Calculated properties

Formula  Space group  Case  Functional  Remark  Electron affinity χ [eV]
rhombohedral AlFeLa2O6  R-3  (11-20) surface plane, 11.1 Å thick layer  HSEsol  not the ground state  3.39
SnSi2Ge3  Pmn21  (100) surface, 4.1 Å film, hydrogen-capped  rev-vdW-DF2  -  3.20
In2SeS  R3m  sheet, 2 layers  HSE06@PBE  doubtful  4.25
B3P2Sb  P3m1  (11-20) surface, 8.5 Å film  DFT-LDA  -  4.84
Ga2PSb  R3m  (11-20) surface, 4.1 Å film  GGA-PBE  -  3.75
monoclinic In2S2Se  C2  (1 0 0) surface plane, 9.9 Å thick layer  GGA-PBE  -  5.00
Cd5SeTe4  R3m  (010) surface, 6.8 Å film  r²SCAN  -  3.62
Tl2O  R-3m  sheet, 1 layer  optB86b-vdW  -  3.95
monoclinic GaIn3Se4  Pm  freestanding sheet, 1 layer thick  PBE0@PBE  doubtful  3.84
InS  -  freestanding sheet  GGA-PBE  -  4.65
tetragonal Li3Cl2I  I4/mmm  (1 0 0) surface plane, 5.8 Å thick layer  DFT-LDA  doubtful: the cell's symmetry or starting geometry may have kept it from a lower structure  2.34
InAs  -  (110) film, about 13 Å thick  r²SCAN  -  4.18